Computed values

compound	space group	system	functional	remark	mean separation of the defect's phosphorus atom from 4 neighbouring phosphorus atoms in a cell of 64 lattice sites sampled at one k-point [Å]
zinc-blende InP	F-43m	P on In's site, charge +2, Td symmetry	PBEsol at r2SCAN's lattice	further local modes may be missing	2.273